Q: What does transition-state theory on PBEsol with r²SCAN+rVV10's prefactor give for a single Zn atom adsorbed on Au(111) (remark: the same calculation in r2SCAN+rVV10 missed its lab check on barriers; only a scale, as the barrier is under 3 kT)?
A: The rate per path of hopping in the easiest direction (250 °C) is 2e+11 s⁻¹ and the rate per path of hopping in the easiest direction (400 °C) is 3.3e+11 s⁻¹.

Task: estimate the transition-state theory on r²SCAN+rVV10 result for a lone Ta atom adsorbed on Ir(111) with both in-plane lattice constants expanded by 1.5% (remark: not checked against measurements).
Answer: rate per path of hopping in the easiest direction (25 °C) 260 s⁻¹, rate per path of hopping in the easiest direction (100 °C) 26000 s⁻¹, rate per path of hopping in the easiest direction (250 °C) 5.1e+06 s⁻¹ and rate per path of hopping in the easiest direction (400 °C) 9.5e+07 s⁻¹

Task: estimate the transition-state theory on RPBE with r²SCAN+rVV10's prefactor result for a lone Co adatom on the Bi-alloyed Cu(111) surface, with Bi in 25% of top-layer sites (remark: not checked against measurements; the added element's arrangement is assumed).
Answer: rate per path of hopping in the easiest direction (25 °C) 52000 s⁻¹, rate per path of hopping in the easiest direction (100 °C) 1.8e+06 s⁻¹, rate per path of hopping in the easiest direction (250 °C) 1.1e+08 s⁻¹ and rate per path of hopping in the easiest direction (400 °C) 1e+09 s⁻¹

Q: What does transition-state theory on RPBE with r²SCAN+rVV10's prefactor give for a single In atom adsorbed on Pt(100) (remark: the same calculation in r2SCAN+rVV10 missed its lab check on barriers)?
A: The rate per path of hopping in the easiest direction (25 °C) is 30000 s⁻¹, the rate per path of hopping in the easiest direction (100 °C) is 1.3e+06 s⁻¹, the rate per path of hopping in the easiest direction (250 °C) is 9.6e+07 s⁻¹ and the rate per path of hopping in the easiest direction (400 °C) is 1.1e+09 s⁻¹.

Task: estimate the transition-state theory on PBEsol with r²SCAN+rVV10's prefactor result for a single F adatom on monolayer h-BN (remark: the same calculation in r2SCAN+rVV10 missed its lab check on barriers).
Answer: rate per path of hopping in the easiest direction (25 °C) 2.1 s⁻¹, rate per path of hopping in the easiest direction (100 °C) 900 s⁻¹, rate per path of hopping in the easiest direction (250 °C) 950000 s⁻¹ and rate per path of hopping in the easiest direction (400 °C) 4.6e+07 s⁻¹

Q: What does transition-state theory on PBEsol give for a single Ti adatom on Rh(111) under 1.5% of biaxial compression (remark: not checked against measurements)?
A: The rate per path of hopping in the easiest direction (25 °C) is 3.3e+07 s⁻¹, the rate per path of hopping in the easiest direction (100 °C) is 3.3e+08 s⁻¹, the rate per path of hopping in the easiest direction (250 °C) is 4.5e+09 s⁻¹ and the rate per path of hopping in the easiest direction (400 °C) is 1.9e+10 s⁻¹.

Task: estimate the transition-state theory on r²SCAN+rVV10 result for a lone Co adatom on the Ta-alloyed Mo(110) surface, with Ta in 25% of top-layer sites (remark: not checked against measurements; functionals disagree on its spin; the added element's arrangement is assumed).
Answer: rate per path of hopping in the easiest direction (25 °C) 930 s⁻¹, rate per path of hopping in the easiest direction (100 °C) 72000 s⁻¹, rate per path of hopping in the easiest direction (250 °C) 1e+07 s⁻¹ and rate per path of hopping in the easiest direction (400 °C) 1.6e+08 s⁻¹

Task: estimate the transition-state theory on r²SCAN+rVV10 with PBEsol's prefactor result for a single Ag adatom on Zr(0001) (remark: this method missed its lab check on barriers; the slab's magnetism may be an artefact; only a scale, as the barrier is under 3 kT).
Answer: rate per path of hopping in the easiest direction (25 °C) 1.1e+11 s⁻¹, rate per path of hopping in the easiest direction (100 °C) 1.8e+11 s⁻¹, rate per path of hopping in the easiest direction (250 °C) 3.2e+11 s⁻¹ and rate per path of hopping in the easiest direction (400 °C) 4.4e+11 s⁻¹